DFT results

We ran r²SCAN on r²SCAN+rVV10 geometries on the reaction B-N + HF → B-F + H-N of one molecule with one B-N bond in non-crystalline SiBCN with 8 atom % H (represented by Si28B24N54C8H10) (at one 1.45 Å bond picked for a low transition state and for a low product, with the attacked B bonded to 3 N, and the leaving N to 1 H and 2 B at angles of 104° and 118° to the bond) (remark: barely checked against measurements; the glass is a bond-switching model; this glass's gap and easiest reactions may be those of defects; probably about 0.2 eV too low, to judge by coupled cluster on molecules; the highest of 2 saddles; the attacked bond doesn't fully break) and found that its transition-state energy relative to the gas-phase molecule and pristine glass is -0.44 eV and its reaction barrier measured from the molecule's most stable state beside the bond is 0.13 eV.

When the reaction Si-CH3 + H2O → Si-OH + CH4 of one molecule with one Si-CH3 bond in hydrogenated amorphous silicon carbide (a-SiC:H, 42 at.% H, Si40C44H60 cell) (at one 1.88 Å bond picked for a low transition state, with the attacked Si bonded to 2 C and 2 Si, and the leaving C to 3 H and 1 Si at angles of 108°, 109° and 114° to the bond) is calculated with r²SCAN+rVV10 (remark: not checked against measurements; the glass is a bond-switching model), the insertion energy of the intact molecule from the gas phase to a site beside the bond in the empty glass is -0.19 eV.

We ran PBEsol on HSE06 geometries on P incorporated on the O sublattice in m-hafnia (charge 0, spin 1/2, on the O site with 3 Hf at a mean 2.08 Å, about C1 symmetry, nucleus: P with 4 Hf at 2.42 to 2.78 Å and 3 O at 2.59 to 2.76 Å, part of the defect and with the most spin) (remark: this charge is never the stable one; the isotropic part lacks core polarization; in a test radical the isotropic part was over 25% off the all-electron value) and found that its A_iso(³¹P) is 132 MHz and its ³¹P anisotropic hyperfine coupling constant b (A∥ = a + 2b) is 219 MHz.

When SiH4* on Ni–Si-terminated NiSi(111) with 1.3 preadsorbed Cp groups per nm² (1.54 nm² cell) is calculated with rev-vdW-DF2 (remark: an adsorbed state may be short-lived), the maximum Si-H bond length within the adsorbate is 1.50 Å.

We ran r²SCAN+rVV10 on the band of the antisymmetric N-H stretch of NH2 bonded to Hf and Si (mixed with the N-H stretch of weakly hydrogen-bonded NH bonded to two Si; one mode per cell) at the reacting site after the step N-H* + Hf(NEtMe)4 → N-Hf(NEtMe)3* + HNEtMe on β-Si3N4(0001) with 6.0 NH2 and 6.0 NH per nm² (1.5 nm² cell) (remark: the product may have lower forms) and found that its avg. bond length (stretching bonds) is 1.016 Å, its bond-parallel Cartesian force constant k∥ between the two bonded atoms is 40.0 eV/Å² and its assigned motion's contribution to the vibrational band is 67 %.

When gas-phase dissociative attachment (e + Sb(OH)2 → OH + Sb(OH)⁻) is calculated with CCSD(T)//ωB97X-D3(BJ) (remark: not checked against measurements), the thermochemical onset at 0 K is 2.33 eV.

When W on Sc's site in cubic Sc2O3 (space group Ia-3) (on the 8a site with 6 O neighbours at a mean 2.12 Å) is calculated with HSE06 (remark: spin-orbit coupling matters here, and is left out; less sure for a partly filled d or f shell; the host's gap may be too narrow), the (2+/3+) charge transition level above the VBM is 2.70 eV, the (2+/3+) charge transition level below the CBM is 3.02 eV, the (+/2+) charge transition level above the VBM is 3.45 eV, the (+/2+) charge transition level below the CBM is 2.26 eV, the (0/+) charge transition level above the VBM is 4.03 eV and the (0/+) charge transition level below the CBM is 1.68 eV.

We ran rev-vdW-DF2 on the AlF2 adsorbate on Mo(110) and found that its shortest interfacial Al–Mo bond, adsorbate Al to surface Mo is 2.62 Å, its shortest interfacial F–Mo bond, adsorbate F to surface Mo is 2.25 Å and its maximum Al-F bond length within the adsorbate is 1.76 Å.

When interstitial H in amorphous In-Ga-Zn oxide (In:Ga:Zn = 1:3:2) (168-atom sample no. 3, Fermi level at the conduction band minimum, against ½H2) is calculated with HISS (remark: a learned potential made the glass; the activation energy is too high, to judge by measurements; the highest saddle's energy is only estimated), the E_form,min + E_mig (long-range), charge +1 is 1.28 eV.

We ran a collision-limit estimate on ωB97M(2)//PBE0-D3(BJ) with Lindemann falloff on the gas-phase reaction Al(acac)(CH3)2 → Al(acac)(CH3) + CH3 (acac: acetylacetonate) (remark: not checked against measurements) and found that its common logarithm of an upper bound to k in s⁻¹ at 300 °C, N2 bath gas at 100 Pa is -12.3.

We ran RPBE//rev-vdW-DF2 on the reaction RhO(cod)* → RhO* + cod* on Rh(111) (cod: 1,5-cyclooctadiene) (remark: DFT didn't follow the whole path) and found that its ETS − EIS, with the adsorbed reactant as initial state is 2.21 eV.

We ran RPBE on Ta(110) surface and found that its electron work function is 4.65 eV.

We ran PBEsol on Hf3Ni7 (space group P-1) (r2SCAN structure, axes a < b < c) and found that its ρλ product (constant mean free path, from the direction-averaged conductivity) is 21.1 ×10⁻¹⁶ Ω m².

We ran r²SCAN+rVV10 on an SnS-type monolayer of SnS (at +2% biaxial strain, relaxed from a polar start) (remark: not checked against measurements) and found that its 2D stress in the armchair direction (tensile positive) is 0.59 N/m and its 2D membrane stress in the zigzag (ZZ) direction (+ tensile, − compressive) is 1.08 N/m.

When an atom of chlorine bound to the silicon-terminated (111) face of CoSi2 already covered with 6.3 CH2CHCH2 units per square nanometer (1.12 nm² cell) is calculated with r²SCAN+rVV10//rev-vdW-DF2 (remark: the same calculation in rev-vdW-DF2 missed its lab check on clean surfaces; the surface itself rearranges; the layer rearranges into a higher form than its reference, and a lower one may exist; the search may have missed a lower arrangement of the layer), the adsorption energy E_ads (negative = bound) is -3.16 eV and the shift in adsorption energy vs. the clean surface (positive if weaker) is 0.21 eV.

We ran r²SCAN+rVV10 on r²SCAN geometries on one impact of a neutral 35 eV Ar atom on clean Si(100) surface with the p(2×2) buckled-dimer reconstruction (incident along the normal, on a line that passes 1.79 Å from Si at the top and 0.84 Å from Si 1.4 Å below the top, slab at 0 K, at the moment of the greatest force on the projectile) (remark: not checked against measurements; one trajectory, not a mean) and found that its PE vs. resting slab + distant projectile is 11.53 eV.

When the reaction of H3O⁺(aq) with the InN model cluster In(OH)F(H2O)-NHIn(OH)2(H2O) that hydrolyzes the In–N bond (3 further explicit waters, etchant at 1 mol/L, hydrolysis) is calculated with ωB97M-V/SMD//B3LYP-D4 (remark: this method missed its lab check; the change with temperature is unreliable; the metal has fewer neighbors than in many solids, so may react far more easily than its film; the metal may hold too few waters; ωB97M-V's barriers on metals are below measured ones; forms with a further bridge, which can be much lower, were left out), the maximum Gibbs energy rise from the reactants or any minimum to a later transition state at 80 °C is 76.4 kJ mol⁻¹, the lg(k/s⁻¹) per bond from Eyring theory at 80 °C and c(etchant) = 1 mol/L is 1.6, the maximum Gibbs energy rise from the reactants or any minimum to a later transition state at 160 °C is 77.6 kJ mol⁻¹ and the lg(k/s⁻¹) per bond from Eyring theory at 160 °C and c(etchant) = 1 mol/L is 3.6.

We ran rev-vdW-DF2 on the reaction (Cp)* → cyclo[CCHCHCHCH]* + H* on Ru/Si-terminated CsCl-type RuSi(110) (remark: not checked against measurements) and found that its energy of reaction with all species adsorbed separately is 0.36 eV.

When an O atom (bonded to 4 In at 2.03 to 2.50 Å) in amorphous indium gallium oxide with an atomic In:Ga ratio of 3:1 (defect-free, quenched sample 3) is calculated with r2SCAN (remark: such values missed their lab check; a learned potential made the glass), the C_Q(¹⁷O) is 3.44 MHz and the quadrupole asymmetry parameter η is 0.28.

When the reaction B-O + HF → B-F + H-O of one molecule with one B-O bond in borophosphosilicate glass with three B and two P to 14 Si (modelled as Si28B6P4O75) (at one 1.35 Å bond picked as typical, with the attacked B bonded to 3 O, and the leaving O to 1 B and 1 Si at an angle of 142° to the bond, before the molecule comes) is calculated with r²SCAN+rVV10 (remark: the glass is a bond-switching model), the QTAIM charge of the attacked B center is 2.43 e and the leaving O Bader charge is -1.62 e.

We ran HISS on Ir incorporated on the Al sublattice in α-aluminum oxide (space group R-3c) (net spin 1 μB at charge -1 and 2 μB at charge -2) (remark: one charge is never the lowest (negative U); the spin is unsure; from an extrapolated curve; such barriers missed their lab check, and real ones can be far lower) and found that its Marcus barrier for electron capture in charge state -1 is 0.01 eV.

When the gas-phase reaction AlMe2(iBu) → AlHMe2 + Me2C=CH2 is calculated with ωB97M-V//PBE0-D3(BJ) (remark: this method missed its lab check), the ΔH‡ (298 K), one step is 105.2 kJ mol⁻¹, the GTS − G_reactants at 298 K and 1 bar, single step is 114 kJ mol⁻¹, the GTS − G_reactants at 500 K and 1 bar, single step is 117 kJ mol⁻¹ and the GTS − G_reactants at 700 K and 1 bar, single step is 120 kJ mol⁻¹.

We ran HSE06 on interstitial S in InGaZnO4 (space group P2/m) (with its cations ordered, in the lowest form on its migration path) (remark: a rival form or path lies close; not checked against measurements) and found that its defect relaxation volume for q = 0 is 22.0 Å^3.

When the reaction Si-O + H2O → Si-OH + H-O of one molecule with one Si-O bond in organosilicate glass (SiCOH) with CH2 as a quarter of its bridges (modelled as Si32C16O48H32) (at one 1.63 Å bond picked as typical, with the attacked Si bonded to 2 O and 2 C, and the leaving O to 2 Si at an angle of 145° to the bond, in the product) is calculated with r²SCAN+rVV10 (remark: the glass is a bond-switching model), the QTAIM charge of the attacked Si center is 3.01 e, the leaving O Bader charge is -1.48 e, the partial charge (Bader) on the molecule's O is -1.46 e and the q_Bader(transferred H) is 0.66 e.